DFT results

Calculations on RuPtNi2Ge4 [#6] ((010) biaxial strain, ε = +0.75%) with LDA (remark: doubtful) yield an energy relative to the unstrained cell of 0.655 meV/atom.
With PET-MAD-S 1.6 (machine-learned potential), we obtain for Al3GaBi4 [#215] ((001) biaxial strain, ε = +1%) an energy relative to the unstrained cell of 1.132 meV/atom and a mean in-plane stress, positive in tension of 0.598 GPa.
With CHGNet 0.3.0 (machine-learned potential), we obtain for Ta3S2 [#39] ((100) biaxial strain, ε = +1.5%) an energy relative to the unstrained cell of 1.902 meV/atom and a mean in-plane stress, positive in tension of 1.058 GPa.
With PET-OMAD-S+D3(BJ) (machine-learned potential), we obtain for HfSnS2Se2 [#6] (+2% axial strain in the [001] direction) an energy relative to the unstrained cell of 2.460 meV/atom and a uniaxial stress, positive in tension of 1.767 GPa.
Calculations on Co3NiSi8 [#47] (+4.5% axial strain in the [100] direction) with GFN1-xTB (tight binding) yield an energy relative to the unstrained cell of 11.11 meV/atom and a uniaxial stress, positive in tension of 5.870 GPa.
Calculations on Y2GeSiO7 [#12] (-1% axial strain in the [100] direction) with GGA-PBEsol yield an energy relative to the unstrained cell of 0.470 meV/atom and a uniaxial stress, positive in tension of -1.049 GPa.
With SevenNet-0 (machine-learned potential), we obtain for B20 NiSi [P213] (-1.5% uniaxial strain along [110]) an energy relative to the unstrained cell of 0.669 meV/atom and a uniaxial stress, positive in tension of -1.210 GPa.
With GGA-PBEsol, we obtain for Li2W2O7 [#2] ((001) biaxial strain, ε = -2%) an energy relative to the unstrained cell of 4.190 meV/atom and a mean in-plane stress, positive in tension of -2.319 GPa.
With CHGNet 0.3.0 (machine-learned potential), we obtain for MgZnTe2 [#156] ((0001) biaxial strain, ε = -1.2%) an energy relative to the unstrained cell of 1.232 meV/atom and a mean in-plane stress, positive in tension of -0.504 GPa.
With PET-OMat-S (machine-learned potential), we obtain for WRuO4 [#113] ((001) biaxial strain, ε = +3%) an energy relative to the unstrained cell of 25.02 meV/atom and a mean in-plane stress, positive in tension of 11.43 GPa.
Calculations on Bi2Te3 [#166] (biaxially strained by +2.4% in the (0001) plane, cell otherwise fixed) with GFN1-xTB (tight binding) yield an energy relative to the unstrained cell of 12.70 meV/atom and a mean in-plane stress, positive in tension of 2.529 GPa.
Calculations on hexagonal WSi2 [#180] ((11-20) biaxial strain, ε = -2%) with GGA-PBEsol yield an energy relative to the unstrained cell of 18.94 meV/atom and a mean in-plane stress, positive in tension of -11.78 GPa.